Relaxed structures from a DFT study of interstitial Ag at the Cd core of the 30° Shockley partial in CdTe (F-43m)

They can include metastable forms and reference structures, such as a clean host or a free molecule. Learned potentials proposed many of the starting structures, and made any amorphous part.

The defect in the dipole's cell (AgCd288Te288, charge +1), relaxed in r2SCAN:
577
Lattice="24.8616 -22.7179 1.0841 23.4425 22.7179 -1.3517 0 0 18.5481" pbc="T T T"
Cd 33.18 11.875 -0.665
Te 30.522 10.886 -0.551
Te 27.89 7.086 -0.455
Cd 22.49 7.988 -0.45
Cd 30.542 8.063 -0.527
Te 22.482 10.837 -0.49
Cd 17.089 11.719 -0.547
Cd 25.159 11.793 -0.489
Te 17.131 14.598 -0.534
Te 25.179 14.635 -0.463
Cd 19.836 15.504 -0.469
Cd 27.859 15.608 -0.505
Cd 27.956 4.256 -0.357
Te 27.899 18.441 -0.421
Cd 22.615 19.367 -0.366
Te 19.91 18.37 -0.322
Te 30.871 -0.51 -0.124
Cd 17.448 0.371 -0.056
Cd 25.517 0.468 -0.138
Cd 33.472 0.517 -0.108
Te 20.357 -4.247 0.126
Cd 23.014 -3.309 0.059
Cd 31.092 -3.35 0.112
Te 36.609 -4.216 0.208
Te 17.767 -8.027 0.344
Cd 36.591 -7.106 0.337
Cd 15.045 -3.243 0.342
Cd 12.419 -7.071 0.614
Cd 39.313 -3.413 0.598
Te 9.741 -8.032 0.732
Te 12.4 -4.278 0.69
Cd 7.141 -3.283 0.848
Te 47.594 -0.503 0.848
Te 39.584 -0.498 0.889
Te 7.232 -0.451 0.963
Cd 4.602 0.501 1.087
Cd 44.991 0.501 1.068
Te 4.871 3.333 1.325
Cd 7.598 4.251 1.336
Cd 39.929 4.441 1.383
Te 7.653 7.104 1.441
Te 39.928 7.228 1.417
Cd 37.223 0.781 1.582
Te 13.118 3.174 1.617
Te 37.248 3.529 1.648
Cd 10.372 7.968 1.553
Cd 34.533 8.144 1.636
Te 34.534 10.948 1.646
Cd 13.065 11.763 1.641
Te 15.762 7.028 1.733
Cd 15.777 4.158 1.783
Te 31.902 7.117 1.788
Cd 18.442 7.955 1.82
Te 18.448 10.819 1.776
Te 26.508 10.862 1.828
Cd 21.132 11.751 1.83
Cd 29.177 11.831 1.773
Te 29.185 14.66 1.806
Te 21.267 3.299 1.934
Cd 31.933 4.299 1.872
Te 23.862 7.074 1.875
Cd 26.528 8.026 1.861
Te 21.164 14.606 1.856
Cd 23.849 15.57 1.86
Cd 26.596 19.397 1.909
Cd 13.599 0.302 1.989
Te 29.313 3.293 1.968
Cd 23.93 4.235 1.969
Te 23.905 18.415 1.951
Te 26.873 -0.491 2.192
Te 34.877 -0.503 2.212
Cd 21.509 0.471 2.172
Cd 29.515 0.47 2.179
Te 18.873 -0.485 2.257
Cd 24.421 -18.431 2.447
Te 24.381 -4.254 2.382
Te 32.492 -4.269 2.442
Cd 27.047 -3.324 2.375
Te 21.717 -19.398 2.521
Te 24.476 -15.6 2.529
Cd 27.168 -14.653 2.502
Te 27.178 -11.812 2.524
Cd 29.866 -10.887 2.54
Te 21.785 -8.019 2.542
Te 29.851 -8.037 2.494
Cd 24.456 -7.086 2.484
Cd 32.536 -7.134 2.55
Cd 35.174 -3.374 2.497
Cd 19.008 -3.307 2.451
Cd 19.184 -14.592 2.629
Te 35.242 -11.876 2.621
Cd 21.829 -10.842 2.569
Te 16.371 -4.282 2.626
Te 19.15 -11.782 2.667
Te 37.938 -8.069 2.658
Cd 16.422 -7.088 2.671
Cd 13.773 -10.84 2.848
Te 13.756 -8.034 2.914
Cd 40.622 -7.167 2.854
Te 40.683 -4.291 2.915
Cd 43.389 -3.376 3.05
Cd 11.125 -3.278 3.035
Cd 8.416 -7.076 3.059
Te 8.441 -4.259 3.148
Cd 40.952 0.53 3.247
Te 11.189 -0.475 3.329
Te 43.557 -0.527 3.266
Cd 8.581 0.533 3.262
Te 3.268 -0.479 3.398
Cd 0.631 0.481 3.454
Te 41.187 3.325 3.632
Te 8.949 3.342 3.662
Cd 38.581 8.148 3.756
Cd 11.72 4.17 3.865
Te 11.7 7.04 3.895
Te 35.902 7.222 3.942
Cd 35.846 4.432 3.987
Cd 14.398 7.939 4.048
Te 14.406 10.82 3.973
Cd 33.181 11.879 3.974
Te 17.213 3.278 4.145
Cd 30.543 8.063 4.11
Te 30.524 10.886 4.086
Cd 17.088 11.75 4.083
Cd 25.162 11.796 4.149
Te 17.122 14.619 4.076
Cd 27.859 15.61 4.132
Te 33.285 3.321 4.199
Cd 19.881 4.213 4.243
Te 19.82 7.062 4.151
Te 27.89 7.086 4.18
Cd 22.496 7.994 4.191
Te 22.486 10.84 4.151
Te 25.179 14.636 4.175
Cd 19.816 15.542 4.167
Te 27.902 18.442 4.217
Te 25.307 3.296 4.298
Cd 27.956 4.256 4.278
Te 19.882 18.398 4.256
Cd 22.581 19.371 4.27
Te 14.904 -0.504 4.499
Te 22.873 -0.481 4.5
Te 30.876 -0.51 4.509
Cd 25.519 0.469 4.498
Cd 33.48 0.519 4.518
Cd 17.525 0.468 4.58
Cd 28.417 -18.442 4.734
Te 28.42 -4.264 4.702
Cd 23.022 -3.31 4.696
Cd 31.094 -3.349 4.745
Te 25.714 -19.405 4.757
Te 28.491 -15.6 4.817
Cd 31.194 -14.677 4.848
Cd 25.836 -10.869 4.841
Te 25.807 -8.031 4.805
Cd 28.484 -7.108 4.805
Te 20.369 -4.257 4.769
Te 36.612 -4.222 4.842
Cd 20.431 -18.41 4.854
Te 20.473 -15.592 4.937
Cd 23.16 -14.638 4.853
Te 23.155 -11.808 4.883
Te 31.212 -11.823 4.861
Cd 33.912 -10.93 4.941
Te 33.91 -8.056 4.876
Cd 20.434 -7.078 4.865
Cd 15.028 -3.281 4.944
Cd 17.805 -10.846 4.996
Te 17.772 -8.034 4.985
Cd 36.587 -7.112 4.961
Te 15.122 -11.767 5.159
Cd 39.312 -3.391 5.244
Cd 12.421 -7.08 5.25
Te 12.396 -4.278 5.349
Te 9.74 -8.028 5.37
Cd 7.145 -3.288 5.478
Te 39.57 -0.509 5.539
Te 47.579 -0.502 5.49
Te 7.249 -0.454 5.587
Cd 44.944 0.475 5.584
Cd 4.616 0.5 5.724
Cd 12.494 0.299 5.829
Te 4.883 3.331 5.962
Cd 7.614 4.245 5.994
Cd 39.947 4.392 5.967
Te 39.93 7.188 6.046
Te 7.659 7.1 6.086
Cd 37.216 0.768 6.21
Te 13.035 3.165 6.183
Cd 10.382 7.949 6.236
Te 37.251 3.519 6.283
Cd 34.534 8.14 6.271
Te 34.533 10.945 6.283
Cd 13.06 11.777 6.277
Cd 15.746 4.064 6.441
Te 15.74 6.964 6.373
Te 31.901 7.117 6.426
Te 18.436 10.806 6.402
Cd 29.178 11.828 6.41
Te 29.183 14.655 6.443
Cd 31.931 4.299 6.51
Te 23.868 7.073 6.512
Cd 18.408 7.938 6.457
Cd 26.533 8.025 6.499
Te 26.51 10.859 6.465
Cd 21.117 11.752 6.463
Te 21.155 14.608 6.48
Cd 23.84 15.571 6.494
Cd 26.589 19.396 6.543
Te 21.277 3.295 6.576
Te 29.311 3.292 6.605
Cd 23.938 4.234 6.608
Te 23.897 18.416 6.578
Te 26.872 -0.492 6.828
Te 34.865 -0.506 6.845
Cd 21.52 0.466 6.807
Cd 29.516 0.468 6.812
Te 18.884 -0.479 6.89
Te 24.381 -4.255 7.022
Cd 27.046 -3.325 7.01
Cd 24.405 -18.438 7.08
Cd 27.162 -14.655 7.136
Te 29.848 -8.038 7.129
Cd 24.454 -7.088 7.121
Te 32.49 -4.27 7.076
Cd 35.175 -3.376 7.122
Cd 18.992 -3.305 7.072
Te 21.714 -19.418 7.152
Te 24.472 -15.606 7.164
Te 27.175 -11.814 7.159
Cd 29.863 -10.888 7.174
Cd 21.825 -10.848 7.207
Te 21.783 -8.024 7.183
Cd 32.532 -7.133 7.18
Cd 19.176 -14.604 7.266
Te 35.245 -11.889 7.269
Te 19.148 -11.792 7.307
Te 37.941 -8.062 7.29
Cd 16.422 -7.073 7.301
Te 16.358 -4.271 7.258
Cd 13.769 -10.833 7.49
Cd 40.636 -7.169 7.475
Te 40.695 -4.296 7.549
Te 13.757 -8.029 7.555
Cd 8.412 -7.077 7.7
Cd 43.409 -3.375 7.654
Cd 11.087 -3.217 7.665
Te 8.428 -4.263 7.787
Cd 40.976 0.523 7.85
Te 43.579 -0.524 7.873
Cd 8.646 0.425 7.902
Te 3.268 -0.48 8.028
Cd 0.626 0.48 8.081
Te 11.234 -0.486 8.159
Te 8.931 3.279 8.31
Te 41.187 3.319 8.259
Cd 38.587 8.132 8.376
Cd 11.705 4.024 8.523
Te 11.709 6.943 8.547
Cd 35.851 4.428 8.616
Te 35.904 7.219 8.578
Te 14.401 10.807 8.601
Cd 33.18 11.874 8.612
Cd 14.379 7.926 8.669
Cd 30.543 8.061 8.749
Te 30.522 10.884 8.725
Cd 17.084 11.739 8.711
Te 17.123 14.609 8.706
Te 17.201 3.226 8.789
Te 33.287 3.32 8.835
Te 19.817 7.047 8.776
Te 27.891 7.084 8.82
Cd 22.49 7.988 8.822
Te 22.485 10.835 8.778
Cd 25.16 11.794 8.783
Te 25.18 14.635 8.805
Cd 19.815 15.542 8.793
Cd 27.859 15.608 8.767
Te 25.308 3.294 8.939
Cd 19.853 4.195 8.869
Cd 27.957 4.254 8.917
Te 19.881 18.399 8.883
Te 27.9 18.441 8.851
Cd 22.581 19.37 8.899
Te 14.863 -0.554 8.959
Te 22.87 -0.481 9.144
Te 30.871 -0.513 9.145
Cd 25.518 0.466 9.137
Cd 33.474 0.518 9.147
Cd 17.448 0.371 9.218
Te 28.417 -4.268 9.338
Cd 23.014 -3.311 9.333
Te 25.712 -19.406 9.388
Cd 28.414 -18.444 9.364
Te 25.807 -8.035 9.442
Cd 28.483 -7.111 9.442
Te 20.357 -4.249 9.4
Cd 31.089 -3.352 9.377
Cd 20.431 -18.426 9.478
Te 28.486 -15.601 9.451
Cd 31.184 -14.672 9.48
Cd 23.158 -14.643 9.488
Te 23.155 -11.813 9.52
Te 31.209 -11.818 9.496
Cd 25.835 -10.872 9.478
Te 33.908 -8.045 9.51
Cd 20.429 -7.071 9.501
Te 36.615 -4.218 9.474
Te 20.474 -15.603 9.57
Cd 33.906 -10.914 9.569
Cd 17.801 -10.842 9.629
Te 17.766 -8.029 9.618
Cd 36.588 -7.107 9.587
Cd 15.045 -3.243 9.617
Te 15.123 -11.78 9.791
Cd 12.417 -7.069 9.889
Cd 39.319 -3.389 9.86
Te 9.74 -8.033 10.007
Te 12.4 -4.276 9.965
Cd 7.142 -3.282 10.121
Te 47.585 -0.503 10.127
Te 7.233 -0.451 10.236
Te 39.573 -0.507 10.151
Cd 44.948 0.47 10.186
Cd 4.602 0.499 10.359
Te 4.872 3.331 10.598
Cd 7.598 4.249 10.61
Cd 39.948 4.393 10.583
Te 7.653 7.103 10.714
Te 39.93 7.188 10.68
Cd 37.218 0.761 10.838
Cd 10.372 7.966 10.825
Te 13.117 3.173 10.89
Te 37.255 3.513 10.918
Cd 34.537 8.135 10.908
Te 34.534 10.941 10.921
Cd 13.066 11.76 10.909
Te 15.761 7.027 11.006
Te 18.452 10.811 11.026
Cd 29.176 11.831 11.047
Cd 15.776 4.158 11.057
Cd 31.933 4.297 11.146
Te 23.862 7.074 11.148
Te 31.903 7.115 11.064
Cd 18.443 7.949 11.087
Cd 26.528 8.026 11.135
Te 26.507 10.861 11.102
Cd 21.132 11.753 11.094
Te 21.168 14.607 11.101
Te 29.184 14.659 11.08
Cd 23.852 15.572 11.127
Te 21.267 3.298 11.208
Te 29.313 3.291 11.244
Cd 23.93 4.234 11.243
Te 23.903 18.416 11.206
Cd 26.594 19.399 11.176
Cd 13.598 0.302 11.261
Cd 21.509 0.47 11.447
Te 18.873 -0.486 11.531
Te 26.876 -0.493 11.466
Te 34.863 -0.505 11.477
Cd 29.519 0.466 11.45
Cd 27.046 -3.326 11.646
Cd 24.407 -18.44 11.711
Te 24.38 -4.256 11.656
Te 32.479 -4.276 11.711
Cd 35.156 -3.374 11.737
Cd 19.008 -3.308 11.725
Te 21.717 -19.423 11.785
Te 24.472 -15.607 11.8
Cd 27.163 -14.657 11.773
Te 27.174 -11.816 11.796
Cd 29.861 -10.891 11.812
Cd 21.824 -10.848 11.84
Te 21.783 -8.024 11.815
Te 29.845 -8.041 11.767
Cd 24.454 -7.088 11.757
Cd 32.53 -7.14 11.82
Cd 19.175 -14.602 11.89
Te 35.242 -11.878 11.893
Te 19.147 -11.791 11.938
Te 37.937 -8.073 11.919
Cd 16.421 -7.089 11.944
Te 16.371 -4.282 11.9
Cd 13.77 -10.839 12.119
Cd 40.625 -7.178 12.09
Te 13.755 -8.034 12.188
Te 40.694 -4.303 12.179
Cd 8.415 -7.076 12.333
Cd 43.404 -3.378 12.272
Cd 11.124 -3.277 12.31
Te 8.44 -4.259 12.422
Cd 40.994 0.538 12.427
Te 43.583 -0.527 12.498
Cd 8.579 0.532 12.536
Te 11.188 -0.474 12.602
Te 3.269 -0.479 12.671
Cd 0.63 0.483 12.714
Te 8.948 3.341 12.937
Te 41.196 3.324 12.881
Cd 38.584 8.142 13.003
Cd 11.719 4.168 13.138
Cd 35.85 4.419 13.243
Te 11.699 7.038 13.169
Te 35.907 7.212 13.216
Te 14.405 10.817 13.245
Cd 33.18 11.878 13.246
Cd 14.397 7.935 13.321
Cd 17.099 11.71 13.339
Te 17.154 14.586 13.301
Te 17.212 3.278 13.418
Te 19.818 7.063 13.424
Cd 30.542 8.062 13.383
Te 22.483 10.842 13.42
Te 30.523 10.886 13.36
Cd 25.16 11.796 13.422
Te 25.179 14.637 13.445
Cd 19.85 15.517 13.427
Cd 27.859 15.611 13.405
Te 33.287 3.319 13.475
Cd 19.88 4.214 13.517
Te 27.89 7.086 13.455
Cd 22.494 7.995 13.463
Te 19.907 18.38 13.487
Te 27.899 18.443 13.487
Cd 22.611 19.373 13.533
Te 25.307 3.296 13.573
Cd 27.955 4.256 13.552
Te 14.903 -0.504 13.771
Te 22.874 -0.481 13.775
Te 30.877 -0.51 13.786
Cd 25.52 0.468 13.772
Cd 33.481 0.517 13.783
Cd 17.525 0.468 13.853
Te 25.714 -19.404 14.023
Cd 28.417 -18.443 14.005
Te 20.369 -4.257 14.043
Te 28.417 -4.265 13.976
Cd 23.023 -3.31 13.97
Cd 31.09 -3.349 14.015
Cd 20.439 -18.406 14.098
Te 28.49 -15.601 14.088
Cd 31.192 -14.68 14.12
Cd 23.161 -14.636 14.121
Te 31.208 -11.826 14.133
Cd 25.836 -10.869 14.114
Te 33.901 -8.065 14.149
Te 25.806 -8.032 14.079
Cd 20.434 -7.079 14.138
Cd 28.483 -7.109 14.079
Te 36.563 -4.24 14.108
Te 20.474 -15.589 14.202
Te 23.154 -11.807 14.156
Cd 33.907 -10.939 14.211
Cd 36.579 -7.13 14.212
Cd 15.028 -3.281 14.218
Cd 17.805 -10.847 14.266
Te 17.772 -8.036 14.258
Te 15.122 -11.773 14.426
Cd 39.249 -3.431 14.446
Cd 12.42 -7.081 14.524
Te 9.739 -8.029 14.644
Te 12.395 -4.278 14.623
Te 39.52 -0.477 14.717
Cd 7.143 -3.287 14.751
Te 47.587 -0.499 14.762
Cd 44.964 0.506 14.775
Te 7.247 -0.454 14.862
Cd 4.614 0.5 14.997
Cd 12.494 0.298 15.102
Te 4.881 3.331 15.236
Cd 39.928 4.417 15.166
Cd 7.612 4.243 15.269
Te 39.929 7.207 15.31
Te 7.656 7.097 15.36
Te 13.034 3.164 15.458
Cd 10.379 7.941 15.51
Cd 34.534 8.14 15.537
Cd 37.197 0.784 15.601
Te 37.256 3.526 15.564
Te 15.739 6.964 15.647
Te 34.535 10.946 15.554
Cd 13.05 11.752 15.552
Cd 15.793 15.289 15.64
Cd 15.745 4.063 15.715
Te 31.902 7.117 15.699
Cd 18.409 7.933 15.732
Te 18.434 10.804 15.68
Te 26.508 10.861 15.739
Cd 21.119 11.739 15.737
Cd 29.177 11.829 15.684
Te 29.181 14.656 15.717
Cd 31.932 4.299 15.785
Te 23.865 7.075 15.785
Cd 26.531 8.026 15.773
Te 21.163 14.6 15.755
Cd 23.852 15.566 15.769
Cd 26.596 19.397 15.817
Te 21.275 3.297 15.85
Te 29.312 3.293 15.879
Cd 23.937 4.236 15.881
Te 23.901 18.414 15.851
Te 26.874 -0.491 16.103
Te 34.85 -0.519 16.13
Cd 21.519 0.468 16.08
Cd 29.517 0.469 16.088
Te 18.884 -0.479 16.163
Cd 24.419 -18.429 16.344
Te 24.382 -4.253 16.297
Cd 18.992 -3.305 16.345
Cd 27.048 -3.324 16.286
Ag 41.389 -1.823 16.278
Te 21.721 -19.4 16.412
Te 24.475 -15.598 16.434
Cd 27.166 -14.652 16.407
Te 27.176 -11.811 16.432
Cd 29.863 -10.888 16.447
Te 29.847 -8.038 16.403
Cd 24.455 -7.086 16.395
Te 32.48 -4.273 16.352
Cd 35.162 -3.388 16.409
Cd 19.182 -14.598 16.53
Te 35.235 -11.897 16.544
Cd 21.827 -10.844 16.479
Te 21.784 -8.021 16.457
Cd 32.531 -7.136 16.455
Te 16.358 -4.271 16.532
Te 19.149 -11.787 16.578
Te 37.915 -8.077 16.565
Cd 16.422 -7.074 16.573
Cd 13.771 -10.836 16.757
Te 13.758 -8.031 16.827
Te 40.642 -4.428 16.813
Cd 11.086 -3.218 16.94
Cd 8.411 -7.077 16.973
Cd 43.55 -3.546 16.96
Te 8.426 -4.263 17.061
Te 43.68 -0.5 17.152
Cd 8.645 0.425 17.176
Te 3.267 -0.478 17.304
Cd 0.631 0.497 17.346
Cd 41.075 0.77 17.339
Te 11.233 -0.487 17.432
Te 41.191 3.501 17.537
Te 8.93 3.278 17.585
Cd 38.585 8.139 17.647
Cd 11.705 4.023 17.799
Te 11.708 6.942 17.823
Cd 35.845 4.446 17.894
Te 35.902 7.231 17.851
Cd 14.379 7.923 17.945
Te 14.4 10.806 17.878
Te 17.201 3.227 18.064
Te 33.29 3.319 18.11
Cd 19.852 4.198 18.145
Te 19.814 7.051 18.055
Te 14.863 -0.554 18.234
Te 25.307 3.296 18.212
Te 22.87 -0.48 18.417
Cd 28.418 -18.441 18.639
Te 28.42 -4.264 18.615
Te 25.711 -19.395 18.662
Cd 20.49 -18.381 18.745
Te 28.487 -15.598 18.725
Te 25.81 -8.028 18.716
Cd 28.487 -7.107 18.718
Te 20.488 -15.568 18.845
Cd 31.186 -14.67 18.755
Cd 23.177 -14.624 18.761
Te 23.162 -11.798 18.794
Te 31.21 -11.816 18.771
Cd 25.844 -10.864 18.753
Cd 33.906 -10.913 18.846
Te 33.911 -8.043 18.784
Cd 20.43 -7.069 18.776
Cd 17.804 -10.839 18.903
Te 15.124 -11.774 19.063
